Computed values

formula & space group & system & theory & remark & result \\
\hline
non-crystalline In–Ga–Zn oxide with [In]:[Ga]:[Zn] = 5:1:6 & - & O atom (bonded to 1 In, 2 Ga and 1 Zn at 1.90 to 2.19 Å), defect-free, quenched sample 1 & r2SCAN with semicore states & such values missed their lab check; a learned potential made the glass & C_Q(¹⁷O) 2.68 MHz \\
Si(100)-(2×1) with 0.5 ML OH and 0.5 ML H (one of each on every dimer, OH all on one side of the row) & - & band of the rock of CH3 bonded to C (mixed with the N-C stretch of CH2 bonded to C and N; the 2nd highest in wavenumber of 3 such; 3 modes per cell) at the reacting site after the step O-H* + Hf(NEtMe)4 → O-Hf(NEtMe)3* + HNEtMe, 1.2 nm² cell & r2SCAN+rVV10 & the product may have lower forms & lowest harmonic frequency in the band 882 cm^-1; max. harmonic freq. in the band 903 cm^-1; band position in the harmonic approximation with the electric vector perpendicular to the surface 898 cm^-1; band position (harmonic, electric vector parallel to the surface) 888 cm^-1 \\
low-k organosilicate glass (SiCOH) with a 2:3 CH3:Si ratio (Si27C18O45H54 supercell) & - & reaction Si-O + H2 → Si-H + H-O of one molecule with one Si-O bond, at one 1.63 Å bond picked for a low transition state, with the attacked Si bonded to 3 O and 1 C, and the leaving O to 2 Si at an angle of 134° to the bond, in the product & r2SCAN+rVV10 & the glass is a bond-switching model & net Bader charge of the silicon atom under attack 3.00 e; Bader charge of the leaving oxygen -1.47 e; net atomic charge of the molecule's attacking H from Bader analysis -0.67 e; atoms-in-molecules (AIM) net charge of the transferred hydrogen 0.65 e \\
*MoCl4 + *H → *MoCl3 + *HCl over Mo/N-terminated β-phase Mo2N(001) & - & - & RPBE//rev-vdW-DF2 & this method puts whole depositions too far uphill & ΔEr (each adsorbed species calculated separately) 2.00 eV \\
S grain-boundary diffusion in fcc Ag along the Σ5 (210)[001] symmetric tilt boundary & - & - & PBEsol & the same calculation in r2SCAN missed its lab check & substitutional S energy relative to the most stable S site there 0.00 eV; S interstitial(cy) energy relative to the S ground-state configuration there 0.20 eV \\
La-doped HfO2/SiO2 gate stack on Si(001) & - & Si atom (bonded to 4 Si at 2.35 to 2.36 Å; 7.2 Å into the Si from the Si/SiO2 interface at the channel's lower face) in a stack & r2SCAN ΔSCF on HSE06 geometries & atoms' shifts narrowly missed their lab check; one small model of the interface; the frozen core made Si's shifts 12% too large in test molecules & ΔEB(Si 2p) referenced to the average line position inside the silicon -0.01 eV \\
Cl/Si(001)-(2×1), Cl-covered everywhere but the reaction site & - & reaction H* + H* → H2(g) (recombinative desorption) at the two atoms of one dimer (Ge-H and Ge-H), 2.36 nm² cell & r2SCAN+rVV10 & - & d(H–H) at the TS (bond formed) 1.04 angstrom; R(Ge-H) in the transition-state geometry, shorter of the two bonds broken 1.72 angstrom; TS bond length of the longer of the two Ge–H bonds that are cleaved 1.99 angstrom; lower bound on the magnitude of the imaginary frequency at the transition state 1171 cm^-1 \\
reaction Mo(N(CH3)2)4* + H* → Mo(N(CH3)2)3* + HN(CH3)2* on Mo(110) precovered with 4.6 H per nm² & - & 1.75 nm² cell & rev-vdW-DF2 & this method missed its lab check on clean surfaces' barriers & E_act vs. separately adsorbed reactants 1.27 eV \\
non-crystalline In-Zn oxide of metal composition In:Zn = 1:1 & - & In atom (bonded to 6 O; to 5 O without the defect; 2.91 Å from the defect) at an O vacancy (charge +2; the missing O was bonded to 2 In and 1 Zn; nearest metals In at 2.1 Å, Zn at 2.2 Å, In at 2.3 Å, Zn at 2.9 Å and In at 2.9 Å) & HSE06 on r2SCAN geometries & such values missed their lab check, which had only other elements; a learned potential made the glass & indium-115 quadrupolar coupling C_Q -211 MHz \\
H-covered GaN(0001), strained by +3.0% in its plane & - & reaction H* + H* → H2(g) (recombinative desorption) at two neighbouring top atoms (Ga-H and Ga-H), H on three top atoms in four, 1.11 nm² cell & transition-state theory on HSE06-D3(BJ)//r2SCAN+rVV10 & r2SCAN+rVV10 missed its lab check on barriers & log10(k/s⁻¹) at 700 °C 1.3; log10(k/s⁻¹) at 900 °C 3.6; log10(k/s⁻¹) at 1100 °C 5.3 \\
gaseous Sn(vinyl)4 & - & name: tetravinyltin & ωB97M-V//ωB97X-D3(BJ) & not checked against measurements & VIE 9.41 eV; adiabatic ionisation potential (AIP) 8.58 eV \\
monoclinic HfO2 & P21/c & S on O's site, charge +2, on the O site with 3 Hf at 2.04 to 2.14 Å, atom: Hf with 6 O at 2.02 to 2.27 Å and 1 S at 2.49 Å, 2.3 Å from the defect & HSE06 ΔSCF on r2SCAN geometries & such values missed their lab check, which had only other elements; the frozen core may make Hf's shifts 10 to 20% too large & EB(Hf 4f) − EB(Hf 4f, perfect crystal) 0.44 eV \\
rubidium hexabromoantimonate(IV) (Rb2SbBr6) & Fm-3m, #225 & r2SCAN structure & PBEsol + Boltzmann transport with a constant mean free path & not checked against measurements; without dispersion, so weakly bound layers or chains may lie too far apart & relative resistivity change in a transverse magnetic field (orbital effect, averaged over three axes, B times mean free path of 100 T nm) 0.23 %; relative resistivity change in a transverse magnetic field (orbital effect, averaged over three axes, B times mean free path of 1000 T nm) 15 %; orbital Δρ∥/ρ0 averaged over three axes at Bℓ = 100 T·nm 0.40 %; orbital Δρ∥/ρ0 averaged over three axes at Bℓ = 1000 T·nm 19 % \\
the gas-phase dissociative electron attachment e⁻ + nBuNH2 → CH3CH2CH2CH2NH + H⁻ & - & parent molecule: butylamine & B2GP-PLYP-D3(BJ)//ωB97X-D3(BJ) & not checked against measurements & minimum energy thermochemically required for the reaction at 0 K 3.61 eV \\
Ir adatom on free-standing O-doped 1H-MoTe2 monolayer (one upper-face Te replaced by O) & - & - & r2SCAN+rVV10 & this method missed its lab check; may not be converged & saddle-point energy for passing through, measured from the free-atom limit -3.41 eV; energy change on moving one Ir atom from the bulk to the transition state for crossing the sheet 4.17 eV; transition-state energy for passing through the sheet, relative to an adatom on the pristine sheet 0.04 eV \\
gas-phase ion-pair formation e⁻ + guan → (CH3)2CHNCNCH(CH3)2⁺ + NMe2⁻ + e⁻ & - & parent molecule: the neutral radical of the N,N'-diisopropyl-2-dimethylamidoguanidinato ligand & B2GP-PLYP-D3(BJ)//ωB97X-D3(BJ) & not checked against measurements & minimum energy thermochemically required for the reaction at 0 K 8.48 eV \\
non-crystalline In–Ga–Zn oxide with [In]:[Ga]:[Zn] = 1:1:2 & - & O atom (neighbours Ga at 1.87 Å (which has 4 O), Zn at 2.01 Å (4 O), Ga at 2.15 Å (5 O), In at 2.22 Å (5 O)), defect-free, quenched sample 3, 1 eV broadening, energy scale calibrated to ZnO's measured peak & r2SCAN with a full core hole & not checked against measurements; a learned potential made the glass & absolute height of the 1st of 3 peaks in the oxygen K-edge absorption spectrum 1.02 Mb; cross section at the 2nd of 3 maxima in the O K-edge NEXAFS 1.01 Mb; σ_abs at the 3rd of 3 O K-edge peaks 1.01 Mb \\
amorphous In-Ga-Zn oxide (In:Ga:Zn = 2:1:1) & - & random atom, defect-free & HSE06 ΔSCF on r2SCAN geometries & not checked against measurements; a learned potential made the glass & average In 3d chemical shift from the mean indium binding energy in the defect-free film (14 sites) 0.01 eV; lowest In 3d core-level shift among 14 sites, relative to the mean In 3d binding energy of the defect-free film -0.38 eV; In 3d BE shift vs. the defect-free film's In mean (highest of 14 sites) 0.75 eV; In 3d XPS BE shift variability between sites (1 SD, n = 14) 0.29 eV; ΔEB(In 3d) relative to the In average in the defect-free film (mean of the 6 sites coordinated to 5 O) 0.12 eV; ΔEB(In 3d) relative to the In average in the defect-free film (mean of the 8 sites coordinated to 6 O) -0.08 eV \\
5-atom Pd nucleus on a Cu(111) substrate & - & unreacted with the surface & RPBE & the same calculation in r2SCAN+rVV10 missed its lab check & energy of the heaped or upright form less the flat-lying form 0.80 eV \\
amorphous In2O3 & - & O atom (neighbours In at 2.16 Å (which has 5 O), In at 2.20 Å (5 O), In at 2.22 Å (5 O), In at 2.28 Å (6 O); 2.6 Å from the defect) at an O vacancy (charge +2; the missing O was bonded to 3 In; nearest metals In at 2.2 Å, In at 2.6 Å, In at 2.7 Å, In at 3.4 Å and In at 3.7 Å) & HSE06 ΔSCF on r2SCAN geometries & not checked against measurements; a learned potential made the glass; includes a lasting rearrangement of the glass; without the cell's charged background, about 0.2 eV higher per unit of positive charge & O 1s binding energy relative to the average for oxygen in the defect-free film 0.88 eV \\
O solute at the CSL-matched Cu(111)‖Ti(0001) interface & - & substituting for Cu 1.3 Å from the interface plane, towards the Ti, one solute atom per 0.66 nm², matched at 4:3 surface cells, rotated by 30°, Ti strained by -0.6% and -0.6% & r²SCAN & not checked against measurements; an idealized interface, with no sites tried inside the Ti; the solute relaxes over 1 Å off that site & impurity segregation energy, bulk Cu interstitial site as zero (negative = exothermic segregation) -3.52 eV \\
vacancy-compensated Sc-doped Pca2₁ Hf0.5Zr0.5O2, Sc on 12.5% of cation sites and vacancies on 3.12% of O sites & - & stress-free, one quasi-random Hf14Zr14Sc4O62 cell & PBEsol & - & εr^S (static, mean) 29.1; static dielectric constant along the long a axis at fixed strain 21.5; εb at fixed strain (static) 26.7; κ along the polar axis c (static, fixed strain) 39.2 \\
the gas-phase reaction HF + Si(OCH3)(OSiH3)3 → Si(OH)(OSiH3)3 + CH3F & - & second reactant: a molecular model of a methoxy group; surface modeled: silica & r2SCAN-D4//ωB97X-D3(BJ) & not checked against measurements & ΔrH(298 K) -3.8 kJ mol⁻¹ \\
amorphous InGaZnO4 & - & O atom (bonded to 1 In, 1 Ga and 1 Zn; 3.35 Å from the defect) at an O vacancy holding one H (charge +1; as H on metal; the missing O was bonded to 1 In, 2 Ga and 1 Zn; nearest metals Ga at 1.9 Å, Zn at 2.1 Å, In at 2.3 Å, Ga at 2.5 Å and Ga at 2.9 Å) & HSE06 on r2SCAN geometries & such values missed their lab check; a learned potential made the glass & C_Q(¹⁷O) 5.69 MHz \\
single Co adatom on free-standing graphene containing a reconstructed V2(555-777) divacancy & - & - & RPBE on r2SCAN+rVV10 geometries & not checked against measurements & barrier to cross the sheet from its landing position 2.27 eV \\
gaseous SiEt(NMe2) & - & name: (dimethylamido)(ethyl)silicon & r2SCAN-D4//ωB97X-D3(BJ) & not checked against measurements & VIE 7.57 eV; adiabatic ionisation potential (AIP) 7.19 eV \\
the gas-phase reaction AlF3(thf) → AlF3 + THF & - & thf: tetrahydrofuran & PBE0-D3(BJ) & - & d_reactant(Al-O), leaving ligand 1.881 angstrom; Σ(Wiberg-Mayer bond orders) to the leaving ligand 0.38; relaxed bond force constant k_relaxed for the bond that dissociates 166 N/m; net charge on the dissociating ligand in the undissociated reactant from Bader analysis 0.04 e; electronic dissociation energy to frozen fragments 202 kJ mol⁻¹ \\
gaseous ZnH(NEt2) & - & name: (diethylamido)hydridozinc & ωB97M-V without VV10//ωB97X-D3(BJ) & not checked against measurements & α_iso (static, electronic) 13.0 Å^3 \\
monoclinic gallium sesquioxide & - & platinum dopant on a gallium site (Pt_Ga), on the Ga site with 6 O neighbours at a mean 2.00 Å, net spin 1 μB at charge 0 and 0 μB at charge -1 & DD-r2SCAN & a lower electronic state was found; such values missed their lab check & vertical optical ionization energy, electron to the conduction band, initial charge state -1 2.30 eV \\
a Ga dangling bond (backed by three N) with added Cl near the interface of SiO2 on the polar faces of GaN & - & 0.7 Å into the GaN from interface 1, the Ga face, (0001), of GaN against SiO2 & HSE06 & one site in one model; the passivant doesn't stay bonded at the defect; the defect moves or rebonds away from this site & total spin moment in charge state +2 0.00 μB; shortest interatomic distance from the Cl atom to a bonded neighbour, O, charge state +2 1.734 angstrom; IAO partial charge on Cl (charge state +2) 0.47 e \\
wurtzite-type AlN substituted with beryllium on 6.25% of the cation sites and compensating nitrogen vacancies on 2.08% of the nitrogen sites & - & stress-free, one quasi-random Al45Be3N47 cell, single domain & LDA & not checked against measurements & C11 370 GPa; C12 137 GPa; C13 110 GPa; C33 343 GPa; C44 109 GPa \\
lone iron adatom on suspended monolayer 1H-WSe2 with one W and three of its coordinating Se atoms missing, cut from the upper surface & - & where it lands from above & r2SCAN+rVV10 & - & Bader charge of Fe 0.56 e; Hirshfeld spin moment of Fe 2.63 μB; total spin magnetic moment 2 μB; closest Fe–Se distance 2.40 angstrom; closest Fe–W distance 2.58 angstrom \\